{"formula": "orthorhombic ordered Ir₂Si₀.₅Ge₀.₅", "sg": "Pmn2₁, orthorhombic", "case": "shear strain of +5.4% between the [100] and [001] directions", "xc": "LDA", "calculated electronic band gap [eV]": 0.0}
{"formula": "tetragonal LaCoAl₆", "sg": "P4/mmm, tetragonal", "case": "constrained to the LaCoGa₆ lattice", "xc": "r2SCAN+SOC", "D(E) averaged from about 0.2 eV below to about 0.2 eV above E_F [states/eV per atom]": 0.383}
{"formula": "monoclinic C₂₆H₂₀N₂O₄Te₄", "sg": "C2/c, monoclinic", "xc": "rVV10", "mean Te-site bond distance (CN = 2) [Å]": 2.103}
{"formula": "triclinic C₁₆H₁₆N₂Te₄", "sg": "P1̄, triclinic", "xc": "rVV10", "enthalpy of formation [eV atom⁻¹]": 0.1}
{"formula": "In8Al2As8BiSb", "sg": "Pm", "xc": "LDA", "remark": "doubtful: it includes the strain energy of another functional's geometry", "enthalpy of formation [eV atom⁻¹]": -0.2}
{"formula": "RuCoNi2", "sg": "Imm2", "case": "-1.5% uniaxial strain along [001]", "xc": "PBEsol", "magnetization M [μB per atom]": 0.7}
{"formula": "NbNi2", "sg": "P63/mmc", "xc": "r2SCAN", "enthalpy of formation [eV atom⁻¹]": -0.2}
{"formula": "tetragonal MnFeSi₂", "sg": "P4/mmm, tetragonal", "xc": "PET-OMat-S (machine-learned potential)", "stiffness matrix element C44 [GPa]": 108.5, "Hill-averaged Poisson ratio": 0.299, "longitudinal sound speed in the polycrystalline material [km/s]": 7.412, "transverse acoustic velocity v_T in polycrystalline form [km/s]": 3.971, "θ_D from elastic constants [K]": 598.3}
{"formula": "cubic NbSb", "sg": "P2₁3, cubic", "xc": "PBEsol", "enthalpy of formation [eV atom⁻¹]": -0.3}
{"formula": "monoclinic Ag₅Cu₃", "sg": "P2/m, monoclinic", "case": "(001) biaxial strain, ε = +1.6%", "xc": "LDA (VWN)", "D(E) averaged from about 0.2 eV below to about 0.2 eV above E_F [states/eV per atom]": 0.314}
{"formula": "Ba2Ni3P3", "sg": "Immm", "xc": "r2SCAN", "mass per unit volume [g/cc]": 5.405, "average nearest-neighbor distance ⟨d_NN⟩ [Å]": 2.449, "lattice parameter a [Å]": 4.026, "cell length b [Å]": 4.039, "length of lattice vector c [Å]": 41.09, "mean first-shell distance at the Ni site [Å]": 2.319}
{"formula": "orthorhombic ordered In₀.₈Al₀.₂P₀.₈Sb₀.₂", "sg": "Imm2, orthorhombic", "case": "(001) biaxial strain, ε = +3%", "xc": "PET-MAD-S 1.6 (machine-learned potential)", "E_strained − E_unstrained [meV/atom]": 11.93, "average in-plane stress (tensile positive) [GPa]": 2.407}